DFT results

| Compound | Space group | Case | Method | Remark | Result |
|---|---|---|---|---|---|
| Al(CH3CH(CH2)CH3)2(iPr-amd) adsorbed on Al/Cu-terminated θ-CuAl2(101) | - | iPr-amd: N,N'-diisopropylacetamidinate | rev-vdW-DF2 | - | r(Al–N) within the adsorbate 2.11 angstrom; longest C–N bond in the adsorbed species 1.50 angstrom |
| F-covered amorphous SiO2 (4.1 F atoms/nm²) | - | etch step (*O)2SiF2 + Cl(g) → (*O)SiClF2 + *O• (Cl• breaking the Si-O back bond, from the Si side), Si site, starting bonds (Å): F 1.56, F 1.58, O 1.60, O 1.61, cell 1.45 nm² | r2SCAN+rVV10 | one patch of a glass that a learned potential made; one site of one small amorphous model; the surface is metastable, as it has a lower form | ZPE correction to Ea (from the adsorbed state) -0.05 eV |
| SiMe3(NMe2) adsorbed on diamond(111), with one H on each top C atom | - | molecularly adsorbed at 1.14 per nm² | RPBE-D3//r2SCAN+rVV10 | not checked against measurements | adsorption energy (negative if bound) -0.48 eV |
| amorphous In-Ga-Zn oxide (In:Ga:Zn = 1:2:1) | - | O atom (bonded to 1 In, 1 Ga and 1 Zn; 2.93 Å from the defect) at an O vacancy with one H 2.3 Å away (charge -1; as H on metal; the missing O was bonded to 1 In, 2 Ga and 1 Zn; the metals nearest to the vacant site are Ga at 1.6 Å, In at 1.7 Å, Ga at 2.5 Å, Zn at 2.6 Å and In at 3.7 Å) | DFT-r2SCAN | such values missed their lab check; a learned potential made the glass; metals trap two of the electrons, and in HSE06 such forms are almost never as stable as charge +1 | oxygen-17 quadrupolar coupling C_Q 4.11 MHz; quadrupolar asymmetry parameter ηQ 0.31 |
| (0001)-oriented β-Si3N4 functionalized with OH (6.0 nm⁻²) and NH (6.0 nm⁻²) | - | ordered monolayer of the silanetriol C11H27NO3Si (O-H* + R-Si(OH)3 → O-Si(OH)2R* + H2O, R = 11-aminoundecyl), molecular coverage 2 nm⁻², 1 per periodic cell | rev-vdW-DF2 | not checked against measurements; the silanes aren't cross-linked; the uncoated surface has a lower, rebuilt form | reaction energy per molecule relative to the uncoated surface and gas-phase molecules (negative = favorable) -1.56 eV; monolayer formation energy per unit area from the uncoated surface and the gas (negative if favourable) -3.1 eV/nm² |
| indium-doped diamond (Fd-3m, 1.56% of C sites substituted, 2.8×10²¹ cm⁻³) | - | periodic neutral impurities, r2SCAN lattice of the undoped host, spin-orbit coupling neglected | TASK on r2SCAN geometries | not checked against measurements; its carriers are neither clearly free nor bound; the valence band edge is ill-defined | calculated In p in-gap level position (minority spin, mean) relative to the valence band maximum 0.53 eV; calculated E − EV at the bottom of the minority-spin In p gap level 0.11 eV; calculated upper edge of the minority-spin In p in-gap level relative to the VBM 0.94 eV; occupation of the minority-spin In p level in the band gap 92 %; on-site In contribution to the minority-channel In p state in the forbidden gap 27 % |
| a-InZnO (In:Zn = 5:1) | - | In atom (with a share of the trapped electrons; neighbours O at 2.15, 2.19, 2.25, 2.29 and 2.37 Å; nearest metal Zn at 2.88 Å; 2.88 Å from the defect) at interstitial H (charge -1; as a hydroxyl; nearest metals Zn at 2.5 Å, In at 2.7 Å, In at 2.9 Å, In at 2.9 Å and In at 3.1 Å) | LAK on r2SCAN geometries | such values missed their lab check, which had only other elements; a learned potential made the glass; it may ionize in a larger cell; metals trap two of the electrons, and in HSE06 such forms are almost never as stable as charge +1; includes a lasting rearrangement of the glass | ¹¹⁵In quadrupolar coupling constant C_Q -180 MHz; quadrupolar asymmetry parameter ηQ 0.44 |
| a-InGaZnO4 (6.9 OH/nm²) | - | Ti atom (in C4H13N2OTi; bonded to O and 2 N, and to 2 O of the surface) of the adsorbed product of the step O-Ti(NMe2)3* + H2O → O-Ti(NMe2)2(OH)* + HNMe2 (earlier: Ti(NMe2)4 binds at O-H and loses NMe2 as HNMe2), adsorbate coverage of 0.86 per nm² | r2SCAN on r2SCAN+rVV10 geometries | one small patch, and a learned potential made the glass; the surface is metastable, as it has a lower form; the product may have lower forms | Bader effective charge of titanium in the ground state 2.18 e; net Bader charge of the core-ionized titanium atom, core-hole charge included 1.95 e; core-hole-induced increase in the adsorbate's Bader electron count (overestimates CT) 0.50 |
| the aqueous cleavage of the Si-O bond of SiH-O at a corner of the cage Si4O6, whose other corners bear H (a cluster model of hydrogen silsesquioxane) by F⁻ | - | 3 further explicit waters, etchant at 1 mol/L, associative path | r2SCAN-D4/SMD//B3LYP-D4 | this method missed its lab check; rough, as its top isn't a saddle | overall free-energy barrier ΔG‡ (25 °C, largest climb from the reactants or any earlier minimum) 36.1 kJ/mol; log10 of the per-bond transition state theory rate in s⁻¹ at 25 °C in 1 M etchant 6.5 |
| gas-phase abstraction reaction of F atoms with Sn(CH3)4 to give Sn(CH2)(CH3)3 and HF | - | - | PBE0-D3(BJ)//ωB97X-D3(BJ) | - | ΔHr(T = 298 K) -132.5 kJ/mol |
| a-InGaO (In:Ga = 1:1) | - | O atom (bonded to 1 In and 2 Ga; 2.86 Å from the defect) at an O vacancy holding one H (charge +1; as H on metal; the missing O was bonded to 3 In and 1 Ga; nearest metals Ga at 1.9 Å, In at 2.3 Å, In at 2.6 Å, In at 2.7 Å and Ga at 3.6 Å) | DFT-r2SCAN | such values missed their lab check; a learned potential made the glass | oxygen-17 quadrupolar coupling C_Q 5.12 MHz; quadrupolar asymmetry parameter ηQ 0.78 |
| a shorted capacitor of polar (Pca21) Hf0.5Zr0.5O2 (111) between Ru(0001) electrodes | - | 6 cation planes thick, ordered alloy, hcp Ru strained to fit the film, abrupt single-domain model, polarization counted from cubic fluorite, with W in place of the metal of the electrode's first plane at its top interface, polarized away from the top interface, at the interface that the polarization points away from | r2SCAN+rVV10 | not checked against measurements | interfacial O–W contact density (O in the film, W in the electrode) 15.5 per nm²; smallest interatomic separation between film-side O and electrode-side W 2.02 angstrom; interatomic distance averaged over O(film)···W(electrode) contacts 2.15 angstrom; interfacial Zr–W contact density (Zr in the film, W in the electrode) 17.7 per nm²; smallest interatomic separation between film-side Zr and electrode-side W 2.97 angstrom; interatomic distance averaged over Zr(film)···W(electrode) contacts 3.44 angstrom |
| Ge | - | (V_Ge–P_Ge) defect complex, energetically preferred configuration in each charge state | DFT-HSE06 | the spin is unsure | ε(0/-1) − Ev 0.19 eV; dε(0/-1)/dP, referenced to the VBM 2 meV/GPa; d[EC − ε(0/-1)]/dP 49 meV/GPa |
| reaction Ir(acac)3(g) + 3/4 B2H6(g) → Ir(s) + 3/2 BH2OC(CH3)(CHC(CH3)(O))(g) + 3 C2H4(g) + 3/2 CO2(g) | - | acac: acetylacetonate | ωB97M(2) with measured sublimation enthalpies | the same calculation in ωB97M-V missed its lab check | enthalpy change of the reaction at 298 K -0.08 eV |
| InAlP2 (P-4m2) with Zn on 12.5% of the In sites (1.4×10²¹ cm⁻³) | - | ordered alloy, periodic array of neutral dopants, at the undoped r2SCAN lattice, no spin-orbit coupling | TASK on r2SCAN geometries | not checked against measurements | energy of the VBM above the Fermi level for the undoped host at the same hole concentration, assuming rigid bands 0.307 eV; Fermi-level DOS of the undoped crystal in the rigid-band approximation (RBA) at the same hole density p 9e+21 per eV per cm³ |
| intermediate 3 for Si-Ge bond breaking by aqueous F⁻ in the SiGe model cluster SiH2(GeH3)-GeH3 | - | 1 further explicit water, etchant at 1 mol/L, associative path; at this point: with the bond broken and a new group on the center | B3LYP-D4/C-PCM | - | Si(central)–Ge(leaving) bond length 4.662 angstrom |
| Ta4N5 | I4/m | V_N–O complex, most favorable of the nonequivalent N sites, O surrounded by 5 Ta and 1 N, counting the cost of creating the vacancy, O supplied by H2O with H2 evolution, N chemical potential from its elemental phase | RPBE on rescaled r2SCAN geometries | not checked against measurements | heat of solution without zero-point correction 1.04 eV; energy of solution corrected for zero-point vibrations using r2SCAN frequencies 0.82 eV |
| SiC | F-43m | shear plane (001), shear direction [110], remaining stresses zero | DFT-r2SCAN | on a coarse k-mesh that may miss the band edges | energy gap Eg at the strain of maximum r2SCAN stress 0.20 eV |
| rupture of the Si–N linkage of SiF3–NHSi(NH2)3 (a molecular model of silicon nitride) on reaction with the F⁻ ion in water | - | with 3 extra explicit water molecules and 1 M etchant, via an associative route | B3LYP-D4/C-PCM | this method missed its lab check; ωB97M-V's Si-N barriers are far below those from measured etch rates | free-energy increase ΔG at 25 °C between the two states identified by ωB97M-V as setting the barrier 37.8 kJ/mol |
| the fourth intermediate in the aqueous cleavage of the Si-Si bond of SiF3-SiH2OH (a cluster model of silicon) by HF2⁻ | - | 3 further explicit waters, etchant at 1 mol/L, associative path; at this point: with the bond broken and a new group on the center | B3LYP-D4/C-PCM | - | Si-Si bond distance (bond to the leaving group) 4.563 angstrom; Si–O distance to the incoming group 1.890 angstrom; bond angle between the newly attached and departing groups 84 ° |
| ZrC | Fm-3m | Mn diffusion by exchange with a vacancy, substituting for Zr, as a complex with a vacant Zr site | DFT-r2SCAN | not checked against measurements | solute–vacancy binding energy (positive = attractive) 1.02 eV |
| adsorbed H2 on the Si-terminated (111) surface of NiSi2 at a preadsorbed Si coverage of 15.6 atoms nm⁻² | - | slab cell with a surface area of 1.15 nm² | rev-vdW-DF2 | - | net QTAIM charge on the adsorbate -0.01 e; adsorption-induced work function change -0.02 eV; upper end of the adsorbate's harmonic vibrational spectrum 4280 cm^-1 |
| AlN | - | Cd_Al, charge +1, spin 1, about C1 symmetry, nucleus: N with 3 Al at 1.89 to 1.92 Å and 1 Cd at 2.20 Å, with the most spin, mean of 2 alike | DFT-HSE06 | - | isotropic ¹⁴N hfcc 6.83 MHz; dipolar hyperfine coupling T of ¹⁴N (A∥ = A_iso + 2T) 13.0 MHz; CQ(¹⁴N) 5.06 MHz; electric field gradient asymmetry parameter 0.04; Voronoi atomic spin population ρ 0.547 electrons; s contribution to the site's PAW-sphere spin magnetisation 0.012 electrons |
| a-InZnO (In:Zn = 1:2) | - | Zn atom (bonded to 4 O; 2.30 Å from the defect) at an O vacancy holding two H (charge +2; as one H on metal and a hydroxyl; the missing O was bonded to 2 In and 2 Zn; nearest metals In at 2.1 Å, Zn at 2.1 Å, Zn at 2.4 Å, In at 2.8 Å and Zn at 3.0 Å) | DFT-r2SCAN | not checked against measurements; a learned potential made the glass; without the cell's charged background, about 0.2 eV higher per unit of positive charge; with the core hole its sign may differ | initial-state zinc 1s core-electron binding energy minus its mean value in the film without defects 0.48 eV; initial-state Zn 1s core-level binding energy shift relative to the same atom in the defect-free structure 0.38 eV |